r2SCAN+rVV10 run on pristine Si(001)(2×1), band of the bend of GeH bonded to three Si (2 modes per cell) at the reacting site after the step GeH4(g) → GeH3* + H* (at neighbouring atoms of two dimers in one row (bare Ge and bare Ge)), 2.4 nm² surface cell (remark: the product may have lower forms) finished: lowest harmonic frequency in the band = 570 cm-1, highest harmonic normal-mode frequency within the band = 576 cm-1
r2SCAN+rVV10 run on SiO2(101) (α-cristobalite, 4.9 OCH3/nm²), band of the umbrella of CH3 bonded to O (mixed with the antisymmetric deformation of CH3 bonded to O; 8 modes per cell), 1.6 nm² surface cell (remark: such values missed their lab check in r2SCAN+rVV10) finished: lowest harmonic frequency in the band = 1468 cm-1, highest harmonic normal-mode frequency within the band = 1475 cm-1
r2SCAN+rVV10 run on β-Si3N4(0001) with 6.0 NH2 and 6.0 NH per nm², band of the umbrella of CH3 bonded to Si (2 modes per cell) at the reacting site after the step N-H* + SiMe3(NMe2) → N-SiMe2(NMe2)* + CH4, 1.5 nm² cell (remark: such values missed their lab check in r2SCAN+rVV10; the product may have lower forms) finished: lowest harmonic frequency in the band = 1257 cm-1, highest harmonic normal-mode frequency within the band = 1266 cm-1, harmonic wavenumber ν̃ probed by a surface-normal electric field = 1257 cm-1, IR frequency in the harmonic approximation, with the E-field along the surface = 1266 cm-1